At the r2SCAN+rVV10 level, BaMn2N2 [P-3m1] shows a formation energy of -0.63 eV/atom.
According to r2SCAN+U, Ra₂VNF₆ [No. 65] has a formation energy of -3.28 eV/atom.
According to r2SCAN+rVV10, YbBr₂ [No. 62] has a formation energy of -2.13 eV/atom.
At the r²SCAN level, DyCuF6 [I4/m] shows a formation energy of -3.02 eV/atom.
According to r²SCAN, Ba₂TbNbO₆ [No. 87] has a formation energy of -3.40 eV/atom.
According to PBE, antiperovskite Fe₃CuN has a formation energy of -0.02 eV/atom.
According to r²SCAN, Na₂Tl₄(CO₃)₃ [No. 8] has a formation energy of -1.41 eV/atom.
According to r²SCAN, Li₂AgBi [No. 216] has a formation energy of -0.39 eV/atom.
According to r2SCAN+U, Mn₅Ga₂O₈ [No. 82] has a formation energy of -1.95 eV/atom.
According to r²SCAN, ThCo₃Zn₂ [No. 191] has a formation energy of -0.12 eV/atom.
At the r²SCAN level, Li3Pd4Sn11 [Amm2] shows a formation energy of -0.32 eV/atom.
According to r²SCAN, Rh2CdIn [Fm-3m] has a formation energy of -0.38 eV/atom.